Compound & Symmetry & System & lab value & Theory & Result \\
\hline
C6H18AlCl3N2 & Pnma & - & - & PBEsol+D3(BJ) & calculated direct band gap 5.906 eV \\
tetragonal NbF4 (niobium fluoride) & I4/mmm, No. 139 & under biaxial strain of +3% in the (001) plane & - & r2SCAN+D3(BJ) & strain along the (001) plane normal -0.354 % \\
fluorite-type PtSn2 & Fm-3m & - & a = 6.425 Å (fluorite type) & r²SCAN & unit cell dimension a 6.484 angstrom; density 10.54 g/cm³; mean nearest-neighbour (NN) spacing 2.808 angstrom; minimum distance from Pt to its nearest neighbors 2.808 angstrom; longest Pt–neighbour distance in the first coordination sphere 2.808 angstrom \\
Cu4LiAl & C2/m & +2% uniaxial strain along [001] & - & r²SCAN & average volume per atom 12.1 A^3/atom \\
Li2ScRuO6 & Fm-3m & - & - & DFT-LDA & average volume per atom 11.5 A^3/atom \\
hexagonal RbCdCO3F & P-6m2, No. 187 & - & - & r²SCAN & electron band mass 0.42 m_0 \\
tetragonal TiNi2Zn intermetallic & P4/mmm, No. 123 & - & - & MS0 & formation energy from the elements -0.35 eV per atom \\
monoclinic Ca5N2SeS & Cm, No. 8 & - & - & SevenNet-0+D3(BJ) (machine-learned potential) & lowest optical-branch frequency at the BZ center (negative for an imaginary mode) 83.48 1/cm \\
SrPd2SnP & I4mm & - & - & SevenNet-l3i5 (machine-learned potential) & average volume per atom 21.1 A^3/atom \\
orthorhombic Sc2O3 (scandium oxide) & Pbca, No. 61 & under biaxial strain of +2.4% in the (100) plane & - & GGA-PBEsol & E_strain 11.83 meV atom⁻¹; average in-plane stress (tensile positive) 6.756 GPa \\
Mn4FeRu3Ni4In4 & P-43m & - & - & GGA-PBEsol & average volume per atom 13.8 A^3/atom \\
hexagonal Zr2ScN (zirconium scandium nitride) & P63/mmc, No. 194 & - & - & SevenNet-0 (machine-learned potential) & average volume per atom 18.8 A^3/atom \\
orthorhombic CdHgSeTe & Pmm2, No. 25 & under biaxial strain of +1% in the (010) plane & - & r²SCAN & average volume per atom 32.6 A^3/atom \\
orthorhombic Ta3Co5 intermetallic & Cmmm, No. 65 & at p = 16 GPa & - & SG4 & density of states within about 0.2 eV of the Fermi energy 0.861 states/eV per atom \\
In5GaTe8 & I-4 & at 2 GPa & - & r²SCAN & change in cell volume -6.336 % \\
orthorhombic Rh4Cu3Ag2 intermetallic & Imm2, No. 44 & - & - & PET-OMat-S (machine-learned potential) & formation energy from the elements 0.18 eV per atom \\
Mg3Cd2ZnSe6 & P3m1 & - & - & GGA-PBEsol & electron band mass 0.12 m_0 \\
triclinic C14H12CoN2O10 & P-1, No. 2 & at p = 2 GPa & - & mTASK & largest local magnetic moment (spin contribution) 2.792 μ_B \\
monoclinic C3Cl3N3 & C2/c, No. 15 & - & - & DFT-LDA & hole eff. mass (directional harmonic avg.) 1.646 m_0 \\
monoclinic C10H8BrN3O2 & P21/m, No. 11 & - & - & r2SCAN+D3(BJ) & minimum distance from N to its nearest neighbors 1.235 angstrom; longest N–neighbour distance in the first coordination sphere 1.433 angstrom \\
monoclinic Zr2PtCo intermetallic & P21/m, No. 11 & - & - & r²SCAN & average distance from the Co site to its 9 nearest neighbors 2.755 angstrom \\
orthorhombic VCrB2 (vanadium chromium boride) & Amm2, No. 38 & under biaxial strain of +1.5% in the (001) plane & - & PET-OMAD-S (machine-learned potential) & average volume per atom 8.7 A^3/atom \\
rhombohedral MgAl2O4 (magnesium aluminum oxide) & R3m, No. 160 & uniaxial strain ∥ [11-20]: -2.4% & - & HSE & electron band mass 0.43 m_0 \\
MoPtAu & Cmmm & on the lattice of MoPdPt & - & GGA-PBEsol & calculated band gap 0.00 eV \\